First-principles data

With r²SCAN, we obtain for La2Pt4SnGe3 (P-4m2) a resistivity times mean free path along worst axis of 28.7 ×10⁻¹⁶ Ω m². With r²SCAN, we obtain for Sr2InSn2 (P4/mnc) a resistivity times mean free path along worst axis of 183 ×10⁻¹⁶ Ω m². With r²SCAN, we obtain for HfPd9In2 (P4/mmm) a resistivity times mean free path along worst axis of 28.3 ×10⁻¹⁶ Ω m². Calculations on CrMn3Pt12 (P4/mmm) with r²SCAN yield a resistivity times mean free path along worst axis of 9.74 ×10⁻¹⁶ Ω m² and a spin polarisation of current of 10 %. Calculations on CaW2Si2C (P4/mmm) with r²SCAN yield a resistivity times mean free path along worst axis of 31.2 ×10⁻¹⁶ Ω m². With r²SCAN, we obtain for ordered Hf0.5Zr0.5Co (Cmcm) a resistivity times mean free path along worst axis of 13.8 ×10⁻¹⁶ Ω m² and a spin polarisation of current of 46 %. Calculations on Mg3CuAl3Si2 (P-62m) with r²SCAN yield a resistivity times mean free path along worst axis of 18.4 ×10⁻¹⁶ Ω m². Calculations on KThCu2P2 (P-3m1) with r²SCAN yield a resistivity times mean free path along worst axis of 268 ×10⁻¹⁶ Ω m². With r²SCAN, we obtain for MgMnPt4Ga2 (C2/m) a resistivity times mean free path along worst axis of 24.8 ×10⁻¹⁶ Ω m² and a spin polarisation of current of 9 %. Calculations on Mn3Ir5 (Cmmm) with r²SCAN yield a resistivity times mean free path along worst axis of 11.7 ×10⁻¹⁶ Ω m² and a spin polarisation of current of 16 %. Calculations on CoPd4Pt4 (I4/mmm) with r²SCAN yield a resistivity times mean free path along worst axis of 8.01 ×10⁻¹⁶ Ω m² and a spin polarisation of current of 19 %. With r²SCAN, we obtain for SrNiRhCu (R3m) a resistivity times mean free path along worst axis of 70.2 ×10⁻¹⁶ Ω m².